compound; symmetry; method; remark; energy of mixing from AgBSe2 and AgBTe2 in the I-42d structure [meV/atom]
Ag2B2TeSe3; C2; SevenNet-l3i5 (machine-learned potential); doubtful: the cell and its end members may not have kept one structure; 3.766